formula  space group  system  functional  work function φ [eV]  lab value
Cu3As (tricopper arsenide)  Pm-3m, No. 221  (110) facet  r2SCAN  4.79  -
CaGaGe  P63/mmc, No. 194  (11-28) facet  r2SCAN  3.87  -
Y2SeCl2  R-3m, No. 166  (0001) facet  r2SCAN+D4  3.54  -
Sr2N (strontium subnitride)  R-3m, No. 166  (01-18) facet  r2SCAN+rVV10  2.69  -
Nb4NiGe  I422, No. 97  (301) facet, ISPIN = 1  r2SCAN  3.90  -
Y3As2Te  I4/mmm, No. 139  (110) facet  r2SCAN  3.13  -
Cs2Au4Cd5  Fmmm, No. 69  (111) facet  r2SCAN  2.80  -
Ba3Ta2O7  I4/mmm, No. 139  (001) facet  r2SCAN  2.47  -
ordered Hf2Cd0.5Zn0.5  Cmmm, No. 65  (010) facet  r2SCAN  4.07  -
BaCuSn2  Cmcm, No. 63  (110) facet  PBEsol  2.84  -
Ti3SiC2 (titanium silicon carbide)  P63/mmc, No. 194  (10-12) facet  r2SCAN  3.49  Ti3SiC2 (P63/mmc): work function = 5.07 eV
Hg8Bi  P-1, No. 2  (-211) facet  r2SCAN+rVV10  4.23  -